Cd<sub>4</sub>Zn<sub>3</sub>S<sub>6</sub>Se (space group R3m), P = 4 GPa by HSE06 → calculated electronic band gap 1.85 eV
B<sub>2</sub>AsN (space group P-4m2) by HSE06 → calculated electronic band gap 0.65 eV